Computed values

compound  case  method  remark  mean size of the quadrupole coupling C_Q of ¹¹⁵In (over all) [MHz]  mean size of the quadrupole coupling C_Q of ¹¹⁵In (over the 9 bonded to 5 O) [MHz]  mean size of the quadrupole coupling C_Q of ¹¹⁵In (over the 14 bonded to 6 O) [MHz]
amorphous ternary oxide containing indium and zinc in a mole ratio of 1 to 2  24 In atoms, defect-free, quenched sample 3  LAK on r²SCAN geometries  such values missed their lab check, which had only other elements; a learned potential made the glass  179  202  168